We ran r²SCAN+U on the monoclinic LaCuO3 (201) surface in C2/c and found that its ionization energy is 5.02 eV.
When monoclinic TbBiV2W2O12 in P2_1 is calculated with Boltzmann equation in r²SCAN+U, the share of the lattice thermal conductivity that is tunnelling between modes at 300 K by the Boltzmann equation in r2SCAN+U is 20.14 % and the mean width of the phonons, as a share of their frequency, in r2SCAN+U at 300 K is 2.3 %.
We ran r²SCAN+rVV10 on the orthorhombic BeAl2Te4 (131) surface in Amm2 and found that its surface energy is 0.37 J/m2.
When monoclinic Be2Sn2AsP3 in C2 is calculated with strained cells' levels (r²SCAN, without spin-orbit coupling), the holes' deformation potential is 2.5 eV.
When rhombohedral Ca3Sc2S5 in R-3m (species: S) is calculated with r²SCAN+rVV10, the energy to give off solid S is 4.33 eV per S atom and the mass that the first step gives off as S is 17.3 %.
We ran r2SCAN on HgGeF6 in P42/m and found that its formation energy is -2.24 eV/atom.
We ran Boltzmann equation in r²SCAN on monoclinic ZnGaGeN3 in P2_1 (temperature: 300, grain: 1000) and found that its mean lattice thermal conductivity at 300 K by the Boltzmann equation in r2SCAN is 75.34 W/(m K), its lattice thermal conductivity in its worst direction at 300 K by the Boltzmann equation in r2SCAN is 71.85 W/(m K), its ratio of the best direction's lattice thermal conductivity to the worst's at 300 K by the Boltzmann equation in r2SCAN is 1.10, its mean width of the phonons, as a share of their frequency, at 300 K by the Boltzmann equation in r2SCAN is 0.52 %, its share of the lattice thermal conductivity that is tunnelling between modes at 300 K by the Boltzmann equation in r2SCAN is 0.46 % and its mean lattice thermal conductivity in grains of 1000 nm at 300 K by the Boltzmann equation in r2SCAN is 46.15 W/(m K).
When orthorhombic CaAuAl in Pnma is calculated with r2SCAN, the volume is 21.2 Å³/atom.